| Compound | Space group | Case | Method | Remark | Stabilization energy relative to the F interstitial (bulk reservoir for any replaced atom) [eV] |
|---|---|---|---|---|---|
| Co | Fm-3m, no. 225 | off-center F_Co defect, 108-site supercell | r²SCAN | not checked against measurements; r2SCAN overstates cobalt's moment | 0.38 |